| Formula | Case | Theory | Remark | Quadrupole coupling C_Q of ¹⁷O [MHz] |
|---|---|---|---|---|
| a-InGaZnO4 (cooling rate 270 K/ps) | O atom (bonded to 2 In and 2 Zn at 1.87 to 2.22 Å), pristine structure from quench run 3 | LAK on r²SCAN geometries | such values missed their lab check; a learned potential made the glass | -1.67 |